First-principles data

At the ωB97M-V//ωB97X-D3(BJ) level, gaseous BeS (name: beryllium monosulfide) (remark: not checked against measurements) shows an IP_vert of 9.13 eV, an adiabatic ionization potential of 8.99 eV, a vertical electron affinity of 2.13 eV, an adiabatic electron affinity (EA_a) of 2.20 eV and an anion VDE of 2.26 eV.
At the optB88-vdW//r²SCAN+rVV10 level, an inhibitor layer of 1,2,4-triazole (bound by triazole + OH* → C2H2N3* + H2O) on amorphous Al2O3 with 7.2 OH/nm² (supercell area of 1.11 nm²) (remark: r2SCAN+rVV10 missed its lab check on layers' densities and losses; another form might fill its gaps; one patch of a glass that a learned potential made; sensitive to the site; some protons have moved; the slab has a lower form) shows a reaction energy per newly adsorbed molecule as the surface density rises from 1.8 to 2.7 molecules/nm² of -0.42 eV and a reaction energy per newly adsorbed molecule as the surface density rises from 2.7 to 3.6 molecules/nm² of 0.06 eV.
According to HSE06 on r²SCAN geometries, a Zn atom (bonded to 4 O at 1.91 to 2.13 Å) in amorphous In-Zn-O with In:Zn = 1:3 (pristine, quenched model 3) (remark: such values missed their lab check; a learned potential made the glass) has a ⁶⁷Zn NQCC (C_Q) of 20.9 MHz.
At the RPBE on rescaled r²SCAN geometries level, a free-standing 1.04 nm diameter [100] nanowire of CoSi2 (Fm-3m) (36 atoms per repeat, as Co12Si24, 300 K, current along the wire) (remark: not checked against measurements) shows a Sharvin conductance of 4.12 G₀, a Sharvin conductance per unit cross section G_Sh/A of 0.367 ×10¹⁵ S/m², a Sharvin conductance per unit area relative to the bulk value of 0.466, a σ/σ_bulk in the constant relaxation time approximation with τ = τ_bulk of 0.177 and a relative contribution of the majority spin channel to the total ballistic conductance of 49 %.
At the RPBE//r²SCAN+rVV10 level, the removal of one surface atom as MoF6(g) on 1L MoS2, fluorine-for-sulfur substitution, 11.5 atoms/nm² (cell area 1.40 nm²) (remark: not checked against measurements; an upper bound) shows a removal energy of the most easily removed site found, with surface species providing any ligands of 9.06 eV.
According to RPBE//rev-vdW-DF2, CO adsorbed on Rh(111) precovered with 9.9 O per nm² (1.01 nm² cell) (remark: the same calculation in rev-vdW-DF2 missed its lab check on clean surfaces; the layer rearranges into a higher form than its reference, and a lower one may exist; the search may have missed a lower arrangement of the layer) has an adsorbate binding energy (negative = attractive) of -0.72 eV and a ΔE_ads relative to the clean surface (positive = weaker adsorption) of 0.86 eV.
According to HSE06 on r²SCAN geometries, an O atom (bonded to 3 In and 1 Zn; 3.74 Å from the defect) at an O vacancy (charge +2; the missing O was bonded to 3 In and 1 Zn; nearest metals In at 2.5 Å, In at 2.5 Å, In at 2.6 Å, Zn at 2.7 Å and In at 3.3 Å) in amorphous 10:1:1 indium-gallium-zinc oxide (remark: such values missed their lab check; a learned potential made the glass) has an electric quadrupole coupling constant C_Q of the O-17 nucleus of -1.25 MHz.
At the PBEsol level, randomly placed Cl atoms on C sites in titanium(IV) carbide (Fm-3m) (12.0 defects per 100 lattice sites, i.e. 24% of the C sublattice) shows a mass per unit volume of 4.86 g/cm3 and a volumetric strain with respect to the ideal crystal with an equal number of sites (error bar of at least 0.5 percentage points) of 12.9 %.
At the r2SCAN level, a peroxide defect formed by hole self-trapping (charge state +2) in amorphous In-Ga-Zn-O (In:Ga:Zn = 1:3:2) (localized within a few Å of an O site at the valence band maximum, originally coordinated by two Zn (1.90, 1.91 Å) and one In (2.06 Å)) (remark: a learned potential made the glass; not checked against measurements, and a related check on crystals missed; one site in one model; the holes would rather be in the valence band) shows a transition level ε(0/2+) measured down from the CBM of 1.97 eV and a transition level ε(0/2+) measured from the VBM of -0.33 eV.
At the ωB97M-V/SMD//B3LYP-D4 level, the Zr–O bond-breaking reaction of the ZrO2 model cluster Zr(OH)3-OZr(OH)3 with HO2⁻ (O–O bond retained) in water (3 additional explicit water molecules, 1 M etchant, pathway in which the metal first binds the incoming group) (remark: this method missed its lab check; no saddle was found, so a constrained structure stands in for it; includes the metal's uptake of water; the metal may hold too few waters; forms with a further bridge, which can be much lower, were left out) shows a relative Gibbs energy of TS1 (Zr-O formation, 25 °C, separated reactants taken as zero) of -66.8 kJ mol⁻¹.
At the r²SCAN+rVV10 level, Bi adatom on free-standing O-doped 1H-MoS2 monolayer (one upper-face S replaced by O) (adsorbed from above) shows an atoms-in-molecules (AIM) charge on Bi of 0.23 e, an atomic moment of bismuth by Hirshfeld analysis of 2.48 μ_B, a N↑ − N↓ of 3 μ_B and a nearest-neighbor Bi–O distance of 2.86 Å.
According to ωB97M-V//ωB97X-D3(BJ), the gas-phase dissociative ionization e⁻ + RuBr(CO)2 → RuBr(CO) + CO⁺ + 2 e⁻ (remark: not checked against measurements; a ground state's spin is unsure) has a thermochemical reaction threshold ΔE(0 K) of 16.19 eV.
At the B3LYP-D4/C-PCM level, the first transition state (TS1) along the pathway by which HF breaks the Sc–O bond of Sc(OH)2(H2O)-OSc(OH)2(H2O) (a cluster representing Sc2O3) in water (3 further explicit waters, etchant at 1 mol/L, a path on which the metal first binds the new group; at this point: Sc-F forms) shows a Sc–O distance to the leaving group of 2.093 Å, an imag. freq. (abs. value) of 94 cm^-1, a Sc-F distance (forming bond) of 3.007 Å and an angle between the incoming and leaving groups at the reaction center of 85 degrees.
At the r2SCAN level, a Ga atom (bonded to 4 O; 2.89 Å from the defect) at an O vacancy holding one H (charge +1; as H on metal; the missing O was bonded to 2 In and 1 Ga; nearest metals In at 2.0 Å, In at 2.2 Å, Ga at 2.9 Å, Ga at 3.1 Å and Zn at 3.2 Å) in amorphous InGaZnO4 of low density (5.53 g/cm³) (remark: not checked against measurements; a learned potential made the glass; without the cell's charged background, about 0.2 eV higher per unit of positive charge; with the core hole its sign may differ) shows an initial-state Ga 1s core-level binding energy shift relative to the Ga average in the defect-free film of 0.05 eV and a change in the atom's initial-state Ga 1s binding energy on introducing the defect of 0.08 eV.
According to LAK on r²SCAN geometries, an O atom (neighbours Zn at 1.95 Å (which has 4 O), Zn at 1.96 Å (4 O), Zn at 2.04 Å (5 O), In at 2.32 Å (5 O); 3.3 Å from the defect) at an O vacancy (charge +1; the missing O was bonded to 2 In, 1 Ga and 1 Zn; nearest metals In at 2.1 Å, Zn at 2.3 Å, In at 2.6 Å, In at 3.2 Å and Ga at 3.2 Å) in amorphous In-Ga-Zn oxide (In:Ga:Zn = 5:1:3) (remark: not checked against measurements; a learned potential made the glass; it may ionize in a larger cell; this form is never the stable one in HSE06) has a one-third of the trace of the ¹⁷O hyperfine tensor of -70.4 MHz, a principal ¹⁷O HFCC (smallest in magnitude) of -58.0 MHz, a ¹⁷O HFC tensor principal value of intermediate magnitude of -58.4 MHz and a principal ¹⁷O hyperfine coupling constant of largest magnitude of -94.8 MHz.
According to r²SCAN with semicore states, an O atom (bonded to 2 In and 1 Ga at 1.83 to 2.21 Å) in amorphous 1:1:2 indium-gallium-zinc oxide (pristine, quenched model 6) (remark: such values missed their lab check; a learned potential made the glass) has an electric quadrupole coupling constant C_Q of the O-17 nucleus of 5.66 MHz.
According to ωB97M-V//ωB97X-D3(BJ), gaseous 1-C6H12 (name: 1-hexene) has a C 2p character of the vertically ionized orbital of 92 %, a H 1s character of the vertically ionized orbital of 6 % and an RMS radius of the orbital vacated by vertical ionization of 1.6 Å.
According to r²SCAN + Boltzmann transport with a constant mean free path, CdPd5As (P4/mmm) (structure optimized with r2SCAN) (remark: not checked against measurements) has a transverse orbital magnetoresistance Δρ/ρ at Bλ = 100 T nm (averaged over three axes) of 1.5 %, a transverse orbital magnetoresistance Δρ/ρ at Bλ = 1000 T nm (averaged over three axes) of 41 %, a longitudinal Lorentz-force magnetoresistance Δρ/ρ_0 (three-axis mean, B × mean free path = 100 T nm) of 0.57 % and a longitudinal Lorentz-force magnetoresistance Δρ/ρ_0 (three-axis mean, B × mean free path = 1000 T nm) of 12 %.
At the ωB97M-V/SMD//B3LYP-D4 with no outer waters level, [Ga(C2H3N3)2(H2O)4]³⁺(aq) (octahedral, singlet, ligand bound by 2 ring N, protonated at ring N ×2; ligand, in any protonation state: 1,2,4-triazole) shows a ligand ring N–Ga Wiberg bond order of 0.46, a minimum Ga–water Wiberg bond order of 0.38 and a highest WBI among the Ga–H2O bonds of 0.40.
At the ωB97M-V//ωB97X-D3(BJ) level, gaseous AlHI (name: hydridoiodoaluminium) shows an Al 3p character of the vertically ionized orbital of 34 %, an Al 3s character of the vertically ionized orbital of 30 %, an I 5p character of the vertically ionized orbital of 18 %, a H 1s character of the vertically ionized orbital of 11 %, a proportion of the orbital losing an electron on vertical ionization that is not described by the free atoms' occupied shells of 6 % and an RMS radius of the orbital vacated by vertical ionization of 2.0 Å.
At the harmonic transition-state theory on r²SCAN+rVV10//rev-vdW-DF2 level, dissociation of adsorbed C2H2 into 2 adsorbed CH on the Si-terminated TaSi2(10-12) surface (remark: the same calculation in rev-vdW-DF2 missed its lab check on barriers) shows a log10 of the rate constant of the forward reaction in s⁻¹ at 200 °C of 5.1, a log10 of the rate constant of the forward reaction in s⁻¹ at 300 °C of 6.5, a log10 of the rate constant of the forward reaction in s⁻¹ at 400 °C of 7.5, a base-10 logarithm of the per-site reverse rate constant in s⁻¹ at 300 °C and unit coverages of 1.5 and a log10 of the fraction of gas-phase collisions with the surface that lead to reaction at 300 °C of 0.0.
At the B2GP-PLYP-D3(BJ)//ωB97X-D3(BJ) level, the gas-phase dissociative ionization e⁻ + RhFCl → RhF + Cl⁺ + 2 e⁻ (remark: not checked against measurements) shows a thermochemical reaction threshold ΔE(0 K) of 16.35 eV.
At the r²SCAN + transition-state theory level, interstitial hydrogen in amorphous gallium zinc oxide (Ga:Zn = 1:5) (150-atom supercell, sample 4) (remark: a learned potential made the glass; the activation energy is too high, to judge by measurements) shows a log10 D (cm²/s) at 100 °C, q = +1 of -15.2, a log10 D (cm²/s) at 200 °C, q = +1 of -12.2, a log10 D (cm²/s) at 300 °C, q = +1 of -10.3 and a log10 D (cm²/s) at 400 °C, q = +1 of -9.0.
At the r2SCAN level, Si-doped antipolar orthorhombic Pbca HfO2 with 6.25% of the cation sites occupied by Si (fully relaxed Hf30Si2O64 supercell, one special quasi-random structure) (remark: not checked against measurements) shows an energy difference from the polar Pca2_1 phase, E − E(Pca2_1) of 19.9 meV per formula unit.